Q: What does DFT (PBEsol) give for the (11-20) surface of KInH (R-3m) (10.2 Å film)?
A: The slab thickness between the outermost nuclei is 7.901 Å and the shortest interatomic distance d_min is 1.915 Å.

Task: estimate the hybrid DFT (HSE06) result for the (100) surface of Pb5Se2Te3 (Immm) (6.7 Å film) (remark: doubtful: the cell's symmetry or starting geometry may have kept it from a lower structure).
Answer: slab thickness between the outermost nuclei 4.575 Å

Q: What does hybrid DFT (HSE06) give for the (001) surface plane of PtSrH4 (Immm, #71) (7.0 Å film)?
A: The slab thickness between the outermost nuclei is 5.970 Å and the shortest interatomic distance d_min is 1.633 Å.

Q: What does hybrid DFT (HSE06) give for the (110) surface plane of PdFr2H6 (Fm-3m, #225) (12.8 Å film)?
A: The slab thickness between the outermost nuclei is 11.68 Å and the shortest interatomic distance d_min is 1.603 Å.

Q: What does hybrid DFT (HSE06) give for the (100) surface plane of KHBr2 (I4/mcm, #140) (14.5 Å film)?
A: The slab thickness between the outermost nuclei is 14.11 Å and the shortest interatomic distance d_min is 1.507 Å.

Q: What does DFT (r2SCAN) give for the (010) surface plane of Cs2SiH2F4 (C2/m, #12) (8.8 Å film)?
A: The slab thickness between the outermost nuclei is 8.258 Å and the shortest interatomic distance d_min is 1.517 Å.

Task: estimate the hybrid DFT (HSE06) result for the (11-20) surface plane of SrHOBr (P6_3mc, #186) (6.2 Å film).
Answer: slab thickness between the outermost nuclei 5.056 Å and shortest interatomic distance d_min 0.959 Å

Q: What does DFT (PBEsol) give for the (11-20) surface plane of copper hydride (P6_3mc, #186) (5.7 Å film)?
A: The slab thickness between the outermost nuclei is 4.662 Å and the shortest interatomic distance d_min is 1.674 Å.

Task: estimate the hybrid DFT (HSE06) result for the (110) surface plane of RhSrKH6 (F-43m, #216) (5.4 Å film).
Answer: slab thickness between the outermost nuclei 4.674 Å and shortest interatomic distance d_min 1.640 Å

Task: estimate the hybrid DFT (HSE06) result for the (11-20) surface plane of AuLiH2 (R-3m, #166) (7.8 Å film).
Answer: slab thickness between the outermost nuclei 6.638 Å and shortest interatomic distance d_min 1.644 Å

Task: estimate the hybrid DFT (HSE06) result for the (11-20) surface plane of LuTeH (P-6m2, #187) (9.6 Å film).
Answer: slab thickness between the outermost nuclei 8.521 Å and shortest interatomic distance d_min 2.051 Å

Q: What does hybrid DFT (HSE06) give for the (11-20) surface plane of HfTeH2 (R3m, #160) (8.9 Å film)?
A: The slab thickness between the outermost nuclei is 8.053 Å and the shortest interatomic distance d_min is 1.877 Å.

Task: estimate the hybrid DFT (HSE06) result for the (11-20) surface of RbGaSbH (P3m1) (10.9 Å film).
Answer: slab thickness between the outermost nuclei 11.17 Å and shortest interatomic distance d_min 1.594 Å

Q: What does DFT (r2SCAN) give for the (110) surface plane of Cr4W (I4/m, #87) (4.6 Å film)?
A: The slab thickness between the outermost nuclei is 3.359 Å.

Task: estimate the hybrid DFT (HSE06) result for the (001) surface plane of caesium borohydride (F-43m, #216) (7.2 Å film).
Answer: slab thickness between the outermost nuclei 5.046 Å and shortest interatomic distance d_min 1.227 Å

Task: estimate the DFT (r2SCAN) result for the (110) surface of K5HBr4 (I4/mmm) (13.0 Å film).
Answer: slab thickness between the outermost nuclei 9.957 Å and shortest interatomic distance d_min 2.763 Å